DFT results

compound & space group & functional & result \\
\hline
C8H10O3 & No. 4 & r2SCAN+rVV10 shifted to the HSE06 gap & n (λ = 589 nm, E at 29° to a) 1.57; refractive index along the b axis at 589 nm 1.67; refractive index at 589 nm at 28° to the c axis 2.22 \\
CdSmRbCl6 & No. 163 & r2SCAN+rVV10 shifted to the HSE06 gap & ordinary-ray index of refraction at a wavelength of 589 nm 1.71; refractive index at 589 nm for light polarized along c 1.69 \\
PbBa2B6O12 & No. 148 & r2SCAN shifted to the HSE06 gap & ordinary-ray index of refraction at a wavelength of 589 nm 1.76; refractive index at 589 nm for light polarized along c 1.68 \\
FeBaH2P3O11 & No. 1 & r2SCAN+U shifted to the HSE06 gap & n (λ = 589 nm, E at 47° to a) 1.70; refractive index at 589 nm at 7° to the c axis 1.72; refractive index at 589 nm in a direction 38° from the b axis 1.73 \\
Cs2PbC2O6 & No. 166 & r2SCAN shifted to the HSE06 gap with spin–orbit coupling & ordinary-ray index of refraction at a wavelength of 589 nm 1.84; refractive index at 589 nm for light polarized along c 1.66 \\
CuYSrSe3 & No. 11 & r2SCAN+rVV10 shifted to the HSE06 gap & n (λ = 589 nm, E at 33° to a) 2.63; refractive index along the b axis at 589 nm 2.75; refractive index at 589 nm at 47° to the c axis 2.77 \\
NaAcOSe & P4/nmm & r2SCAN shifted to the HSE06 gap & ordinary-ray index of refraction at a wavelength of 589 nm 2.27; refractive index at 589 nm for light polarized along c 2.20 \\
MnHg3Br8 & No. 166 & r2SCAN+U+rVV10 shifted to the HSE06 gap & ordinary-ray index of refraction at a wavelength of 589 nm 2.26; refractive index at 589 nm for light polarized along c 2.21 \\
HfTeSe4 & No. 12 & r2SCAN+rVV10 shifted to the HSE06 gap & refractive index at 589 nm at 9° to the c axis 4.83; refractive index at 589 nm nearly normal to the bc plane 4.16; refractive index along the b axis at 589 nm 5.95 \\
AlCd2KF8 & No. 10 & r2SCAN shifted to the HSE06 gap & refractive index at 589 nm at 26° to the c axis 1.46; n (λ = 589 nm, E at 27° to a) 1.46; refractive index along the b axis at 589 nm 1.48 \\
AuAgNa4As2 & No. 12 & r2SCAN shifted to the HSE06 gap & RI (λ = 589 nm, ⊥ ab plane) 2.27; refractive index along the b axis at 589 nm 3.08; refractive index na at 589 nm 4.25 \\
potassium trifluoroargentate(II) & No. 62 & r2SCAN shifted to the HSE06 gap & refractive index na at 589 nm 2.35; refractive index along the b axis at 589 nm 3.23; refractive index at 589 nm for light polarized along c 2.37 \\